{"formula": "bixbyite (Ia-3) Y2O3 with a hydroxylated (111) face carrying bridging OH at an areal density of 3.1 nm⁻²", "case": "F atom (in C5HF6O2; bonded to C; one of 6 alike) of reacted hexafluoroacetylacetone (enol) (split into C5HF6O2 (on Y) and H (on O)), coverage = 0.52/nm2", "xc": "r2SCAN+rVV10", "remark": "other products may be lower", "fluorine–carbon bond length [Å]": 1.34, "vertical position with respect to the top non-H surface atom prior to adsorption [Å]": 3.8}
{"formula": "hydroxylated hexagonal La2O3(0001), with 10.0 OH per nm²", "case": "F atom (bonded to C; one of 6 alike) of intact adsorbed hexafluoroacetylacetone (enol), coverage 0.83 per nm²", "xc": "r2SCAN+rVV10", "remark": "one of several forms of this termination; the surface is metastable, as it has a lower form; a bond of the surface opens", "fluorine–carbon bond length [Å]": 1.33, "vertical position with respect to the top non-H surface atom prior to adsorption [Å]": 3.3}
{"formula": "4H-SiC", "sg": "P6_3mc, no. 186", "case": "Be_Si-F_i complex, 4H polytype, -1 charge state, C1 symmetry", "xc": "RPBE at r2SCAN's lattice", "F-C bond distance at the defect site [Å]": 1.459, "Be-F bond distance at the defect site [Å]": 1.559}